Calculated properties

Within rev-vdW-DF2, the band of the O-H stretch of OH bonded to two Hf and Mo (one mode per cell) at the reacting site after the step O-H* + MoO2Cl2 → O-MoO2Cl* + HCl on hydroxylated (001)-oriented monoclinic HfO2 surface with 7.6 × 10¹⁴ bridging OH/cm² (slab model with a cell area of 1.1 nm²) (remark: such values missed their lab check in r2SCAN+rVV10; the product may have lower forms) is found to have a harmonic wavenumber of 3616 cm-1.
Within r2SCAN, Mg on Si's site next to P on C's site in 4H-SiC (P63mc) (4H polytype, charge +1, nearly C3v symmetry, local vibrational mode: the 3rd highest of 3, mostly of atoms other than the defect's Mg, 2-fold degenerate, in a phonon gap) (remark: its lab check passed, but had no case like this; the ground state's spin is unsure) is found to have a harmonic wavenumber of 670 cm-1 and a harmonic wavenumber (96-site cell, one k-point) of 696 cm-1.
The band of the bend of OH bonded to Si (mixed with the Si-O stretch of OH bonded to Si; motion of the slab's own bonds; the lower in wavenumber of 2 such; one mode per cell) at the reacting site after the step O-H* + Hf(MeCp)2Me(OMe) → O-Hf(MeCp)Me(OMe)* + MeCpH on α-cristobalite SiO2(101) with 4.9 single silanols per nm² (1.6 nm² cell) was studied in r²SCAN+rVV10 (remark: such values missed their lab check in r2SCAN+rVV10; the product may have lower forms), where its harmonic wavenumber equals 977 cm-1.
The band of the antisymmetric C-H stretch of CH3 bonded to N (mixed with the antisymmetric C-H stretch of CH3 bonded to Si; the higher in wavenumber of 2 such; 2 modes per cell) at the reacting site after the step SiMe2(NMe2)2 → SiMe2(NMe2)* + NMe2* on pristine α-Al2O3(0001) (slab model with a cell area of 1.4 nm²) was studied in r²SCAN+rVV10 (remark: such values missed their lab check in r2SCAN+rVV10; other bonds also changed, which the equation doesn't show; the product may have lower forms), where its harmonic wavenumber (intensity-weighted mean) equals 3129 cm-1, its anharmonic wavenumber (Morse estimate) equals 2999 cm-1 and its harmonic wavenumber with D in place of H equals 2320 cm-1.
Within r²SCAN+rVV10, the band of the bend of OH bonded to two Zn (the lower in wavenumber of 2 such; one mode per cell) at the reacting site before the step O-SiH3* + H2O → O-SiH2(OH)* + H2 (earlier: SiH3(NiPr2) binds at O-H and loses NiPr2 as HNiPr2) on amorphous InGaZnO4 surface model (OH coverage = 6.9 nm⁻²) (slab model with a cell area of 1.2 nm²) (remark: such values missed their lab check in r2SCAN+rVV10; one small patch, and a learned potential made the glass) is found to have a harmonic wavenumber of 680 cm-1 and a harmonic wavenumber with D in place of H of 500 cm-1.
Within r2SCAN, an O–vacancy defect pair (O(i)–V(Ge)) in zincblende SiGe (#216) (an ordered alloy, charge 0, C2v symmetry, local vibrational mode: the highest of 5, an asymmetric Si-O-Si stretch) is found to have a harmonic wavenumber of 848 cm-1, a harmonic wavenumber (64-site cell, one k-point) of 844 cm-1 and a harmonic wavenumber (¹⁸O in place of ¹⁶O at the defect's O) of 810 cm-1.
The band of the rock of CH3 bonded to C (mixed with the rock of CH2 bonded to C and N; the 2nd highest in wavenumber of 3 such; one mode per cell) at the reacting site after the step Ge-H* + Hf(NEtMe)4 → Ge-Hf(NEtMe)3* + HNEtMe on Ge(100)-(2×1), with one H on each dimer atom (1.3 nm² cell) was studied in rev-vdW-DF2 (remark: the product may have lower forms), where its harmonic wavenumber equals 771 cm-1.
The band of the symmetric C-H stretch of CH3 bonded to Si (one mode per cell) at the reacting site after the step SiMe3(NMe2) → SiMe3* + NMe2* on bare beta-Si3N4 (0001) (slab model with a cell area of 1.5 nm²) was studied in r²SCAN+rVV10 (remark: such values missed their lab check in r2SCAN+rVV10; the product may have lower forms), where its harmonic wavenumber equals 3018 cm-1, its anharmonic wavenumber (Morse estimate) equals 2893 cm-1 and its harmonic wavenumber with D in place of H equals 2173 cm-1.
Within rev-vdW-DF2, the band of the antisymmetric C-H stretch of CH3 bonded to Al (2 modes per cell) at the reacting site after the step AlMe2(OiPr) → AlMe(OiPr)* + Me* on bare Ru(0001) (1.0 nm² cell) (remark: such values missed their lab check in r2SCAN+rVV10; the product may have lower forms) is found to have a harmonic wavenumber (intensity-weighted mean) of 3008 cm-1.
Within r2SCAN, a Be–B defect pair (Be(Ga)–B(Ga)) in gallium nitride (GaN) (charge 0, Cs symmetry, local vibrational mode: the 2nd highest of 11, shared by the defect's Be and B) is found to have a harmonic wavenumber of 791 cm-1 and a harmonic wavenumber (¹⁰B in place of ¹¹B at the defect's B) of 796 cm-1.
Within HSE06-D3(BJ), the band of the less bonded N-H stretch of hydrogen-bonded NH2 bonded to Al (one mode per cell) at the reacting site after the step N-H* + HfCl4 → N-HfCl3* + HCl on NH2/H-terminated AlN(10-10) (one NH2 on each surface Al, one H on each surface N) (slab model with a cell area of 0.9 nm²) (remark: the product may have lower forms) is found to have a harmonic wavenumber of 3621 cm-1.
Within r²SCAN+rVV10, the band of the antisymmetric deformation of GeH3 bonded to Ge (2 modes per cell) at the reacting site after the step GeH4(g) → GeH3* + H* (at two bonded surface atoms (bare Ge and bare Ge)) on H/Si(110) (H-capped everywhere but the reacting site) (slab model with a cell area of 1.3 nm²) (remark: the product may have lower forms) is found to have a harmonic wavenumber (intensity-weighted mean) of 876 cm-1 and a harmonic wavenumber with D in place of H of 623 cm-1.
Within r²SCAN+rVV10, the band of the torsion of CH3 bonded to two Mo and Pt (mixed with the symmetric Mo-C stretch of CH3 bonded to two Mo and Pt; one mode per cell) at the reacting site after the step Pt(MeCp)Me3 → Pt(MeCp)Me2* + Me* on Mo(110) (clean) (slab model with a cell area of 1.1 nm²) (remark: such values missed their lab check in r2SCAN+rVV10; other bonds also changed, which the equation doesn't show; the product may have lower forms) is found to have a harmonic wavenumber of 414 cm-1 and a harmonic wavenumber with D in place of H of 321 cm-1.
Within rev-vdW-DF2, the band of the antisymmetric deformation of CH3 bonded to Si (mixed with the umbrella of CH3 bonded to N; 6 modes per cell) at the reacting site after the step SiMe3(NMe2) → SiMe3* + NMe2* on bare beta-Ga2O3 (010) (slab model with a cell area of 1.4 nm²) (remark: such values missed their lab check in r2SCAN+rVV10; the product may have lower forms) is found to have a harmonic wavenumber (intensity-weighted mean) of 1414 cm-1.
A H–H defect pair (H(i)–H(i)) in zinc selenide (ZnSe) (charge 0, D2d symmetry, local vibrational mode: the 3rd highest of 3, mainly a rattling of the whole H2 molecule) was studied in HSE06 at r²SCAN's lattice, where its harmonic wavenumber (64-site cell, one k-point) equals 603 cm-1.
The band of the C-O stretch of CO bonded to Mo (the lower in wavenumber of 2 such; 4 modes per cell) at the reacting site after the step Mo(CO)6 → Mo(CO)5* + CO* on bare Al(111) (1.1 nm² cell) was studied in r²SCAN+rVV10 (remark: such values missed their lab check in r2SCAN+rVV10; the product may have lower forms), where its harmonic wavenumber (intensity-weighted mean) equals 2033 cm-1.
The band of the antisymmetric Si-C stretch of CH3 bonded to Si and W (one mode per cell) at the reacting site after the step SiMe3(NMe2) → SiMe3* + NMe2* on W(110) (clean) (slab model with a cell area of 1.1 nm²) was studied in rev-vdW-DF2 (remark: such values missed their lab check in r2SCAN+rVV10; the product may have lower forms), where its harmonic wavenumber equals 628 cm-1.